Computed values

When the band of the O-H stretch of OH bonded to Si (one mode per cell) at the reacting site after the step O-HfCl3* + H2O2 → O-HfCl2(OOH)* + HCl (earlier: HfCl4 binds at O-H and loses Cl as HCl) on hydroxylated α-cristobalite SiO₂(101) (single silanols, 4.9 OH/nm²) (1.6 nm² cell) is calculated with r2SCAN+rVV10 (remark: the product may have lower forms), the average length of the bonds undergoing the stretching vibration is 0.962 angstrom and the Cartesian interatomic force constant along the bond is 49.8 eV/Å².